DFT results

Compound, Space group, System, Theory, Remark, Result
AgAlGeSe4, I-4, electrons, HSE06 + spin-orbit coupling, -, peak τ-scaled power factor σS²/τ at room temperature under the constraint abs(S) ≥ 100 μV K⁻¹ 5.0 ×10¹⁰ W/(m K² s); peak τ-scaled power factor σS²/τ at 600 K under the constraint abs(S) ≥ 100 μV K⁻¹ 20 ×10¹⁰ W/(m K² s)
Sc2S3, P-3m1, at 300 K, r2SCAN+rVV10, -, frequency at which the normalised accumulated lattice thermal conductivity for 100 nm crystallites reaches 50% 90 cm-1; frequency at which the normalised accumulated lattice thermal conductivity for 100 nm crystallites reaches 90% 189 cm-1
KNO2, "Cm, no. 8", positive charge carriers (holes), r2SCAN + spin-orbit coupling, -, thermoelectric power (TEP) at 600 K with doping of 1e+18 per cubic centimetre 810 μV/K; thermoelectric power (TEP) at 600 K with doping of 1e+19 per cubic centimetre 612 μV/K; thermoelectric power (TEP) at 600 K with doping of 1e+20 per cubic centimetre 414 μV/K; thermoelectric power (TEP) at 600 K with doping of 1e+21 per cubic centimetre 221 μV/K
ErTaO4, "P2/c, no. 13", -, r²SCAN, -, erbium phonon band centre 137 cm-1; tantalum phonon band centre 188 cm-1; oxygen phonon band centre 465 cm-1
MnPd3O8, "R-3m, no. 166", at a temperature of 600 K, r²SCAN, -, κ_ph ∥ a 28 W/m·K; lattice contribution to the b-axis thermal conductivity 28 W/m·K; lattice part of the thermal conductivity along c 27 W/m·K
PbNiF6, "R-3, no. 148", -, HSE, -, high-frequency dielectric constant 2.60; real part of the refractive index 1.61; linear birefringence 0.026; reflectance R (hν < E_g) 0.055; α_el 8.91 Å³ per formula unit
Zn2P2S7, C2, -, r²SCAN, -, Raman shift of the strongest line 409 cm-1; area fraction of the most intense Raman line in per cent 24; Raman scattering efficiency of the most intense mode 630 ×10⁻⁹ per cm per sr; Raman scattering efficiency integrated over the whole spectrum 2700 ×10⁻⁹ per cm per sr; average electronic contribution to the dielectric constant 5.31
BaCu3InS4, "Ama2, no. 40", "Ba 3d core level, reference: barium, in space group 229", r²SCAN, -, VBM-referenced binding energy (BE) 780.03 eV; core-level shift -0.47 eV; ΔBE (initial-state contribution) -1.76 eV; screening contribution to the core-level shift 1.29 eV
RbSmSe2, "R-3m, no. 166", free carriers (electrons), HSE, -, thermoelectric power (TEP) at room temperature with doping of 1e+18 per cubic centimetre -526 μV/K; thermoelectric power (TEP) at room temperature with doping of 1e+19 per cubic centimetre -329 μV/K; thermoelectric power (TEP) at room temperature with doping of 1e+20 per cubic centimetre -149 μV/K; thermoelectric power (TEP) at room temperature with doping of 1e+21 per cubic centimetre -41 μV/K
WMoTe4, "P-6m2, no. 187", at a temperature of 300 K, r2SCAN+rVV10, -, median mean free path of heat carriers 110 nm; median phonon group velocity (heat-carrying modes) 2.1 km/s; median phonon lifetime (heat-carrying modes) 42 ps
InSbS4, P2/m, -, r2SCAN+rVV10, -, E_f -0.4 eV per atom
C15 HoAl2, -, -, r²SCAN, -, "electron–phonon coupling constant λ 0.43; proportion of the total e-ph coupling strength λ carried by the three lowest-lying branches 24 %; critical temperature for superconductivity with the 4f electrons treated as nonmagnetic 0.63 K; SC transition temperature including gap anisotropy in the absence of 4f moments 0.70 K; T_c (McMillan, no 4f moments) 0.74 K; T_c (Allen-Dynes, no 4f moments) 0.75 K"
Zn4OS3, "P-43m, no. 215", -, r²SCAN, -, total (electronic + ionic) dielectric constant 9
Sr2LaTaO6, P21/c, holes, r2SCAN + spin-orbit coupling, "The holes are so heavy that they may hop rather than move in bands, which the calculation assumes", thermoelectric power (TEP) at 900 K with doping of 1e+18 per cubic centimetre 857 μV/K; thermoelectric power (TEP) at 900 K with doping of 1e+19 per cubic centimetre 659 μV/K; thermoelectric power (TEP) at 900 K with doping of 1e+20 per cubic centimetre 460 μV/K; thermoelectric power (TEP) at 900 K with doping of 1e+21 per cubic centimetre 262 μV/K
BaMg3Sn2, "C2/m, no. 12", at a temperature of 300 K, r²SCAN, "metallic, and in good metals electrons carry most of the heat; the lattice part leaves out scattering by electrons, so may be too high", κ_ph ∥ a 1.9 W/m·K; lattice contribution to the b-axis thermal conductivity 2.5 W/m·K; lattice part of the thermal conductivity along c 1.6 W/m·K
Se2F, "P1, no. 1", at a temperature of 300 K, r2SCAN+rVV10, -, phonon frequency below which 50% of the heat is carried 30 cm-1; phonon frequency below which 90% of the heat is carried 103 cm-1
Y2AgAuO4, "P-6m2, no. 187", free carriers (electrons), HSE06 + spin-orbit coupling, -, thermoelectric power (TEP) at 600 K with doping of 1e+18 per cubic centimetre -608 μV/K; thermoelectric power (TEP) at 600 K with doping of 1e+19 per cubic centimetre -412 μV/K; thermoelectric power (TEP) at 600 K with doping of 1e+20 per cubic centimetre -229 μV/K; thermoelectric power (TEP) at 600 K with doping of 1e+21 per cubic centimetre -101 μV/K
Ba2(BO3)Br, "P-3m1, no. 164", -, r²SCAN, -, vibrational Helmholtz energy A_vib at 50 K 65 meV atom⁻¹; vibrational Helmholtz energy A_vib at 100 K 61 meV atom⁻¹; vibrational Helmholtz energy A_vib at 200 K 44 meV atom⁻¹; vibrational Helmholtz energy A_vib at 298 K 19 meV atom⁻¹; vibrational Helmholtz energy A_vib at 600 K -95 meV atom⁻¹; vibrational Helmholtz energy A_vib at 1000 K -300 meV atom⁻¹
MgC2, "P4_2/mnm, no. 136", C 1s core level, HSE, -, VBM-referenced binding energy (BE) 280.31 eV
CaBi2ZrO6, "R3, no. 146", -, r²SCAN, signs depend on the cell's orientation, frequency-doubling coefficient d31 6.58 pm/V; frequency-doubling coefficient d33 6.30 pm/V; frequency-doubling coefficient d11 2.67 pm/V; frequency-doubling coefficient d22 1.75 pm/V
C11H16N2O6Zn, "P1, no. 1", positive charge carriers (holes), HSE06 + spin-orbit coupling, -, (S²σ/τ)_max at room temperature 6.9 ×10¹⁰ W/(m K² s); (S²σ/τ)_max at T = 600 K 7.8 ×10¹⁰ W/(m K² s); (S²σ/τ)_max at T = 900 K 8.2 ×10¹⁰ W/(m K² s)
In3AlN4, Cm, -, r²SCAN, -, Fröhlich-model mass m* of valence-band holes 1.1 m0; electron Fröhlich mass 0.11 m0
trirutile LiFe2F6, "P4_2nm, no. 102", -, r2SCAN+U and HSE06, -, high-frequency dielectric constant 2.53; ionic dielectric constant ε_ion 5.09; real part of the refractive index 1.59; linear birefringence 0.098; reflectance R (hν < E_g) 0.052; α_el 8.16 Å³ per formula unit
HfTi2N4, "Cmcm, no. 63", free carriers (electrons), HSE06 + spin-orbit coupling, -, thermoelectric power (TEP) at room temperature with doping of 1e+18 per cubic centimetre -10 μV/K; thermoelectric power (TEP) at room temperature with doping of 1e+19 per cubic centimetre -13 μV/K; thermoelectric power (TEP) at room temperature with doping of 1e+20 per cubic centimetre -34 μV/K; thermoelectric power (TEP) at room temperature with doping of 1e+21 per cubic centimetre -16 μV/K